Crystal, Symmetry, System, Method, Calculated band-gap energy [eV], lab value
In3As2Sb, P3m1, -, HSE06 hybrid DFT, 0.0, -
trigonal RuAg, P3m1, -, DFT-LDA, 0.0, -
chalcopyrite AuInTe2, -, -, rev-vdW-DF2, 0.0, -
orthorhombic Y2PtCu, Amm2, -, r2SCAN+SOC, 0.0, -
tetragonal Ca2OPo, P4/nmm, -, HSE06 hybrid DFT, 2.5, -
orthorhombic AgGe2SiP4, Fmm2, -, HSE06 hybrid DFT, 0.0, -
orthorhombic SrPd2In5, Immm, -, HSE03, 0.0, -
rhombohedral TiF, R-3m, at 6 GPa, HISS, 0.0, -
CuAg3Si2Se6, P1, at 1.5 GPa, HSE06 hybrid DFT, 1.6, -
MgCd2HgS4, I-42m, -, r2SCAN meta-GGA, 1.6, -
SrTiP2O8, P-3, -, HISS+SOC, 5.2, "SrTiP2O8 (phase not stated): optical gap = 3.6 eV (UV absorption edge, UV-Vis absorption)"
tetragonal ZrGeO4, I41/a, (001) plane strained biaxially by +1.5%, GGA-PBEsol, 3.7, -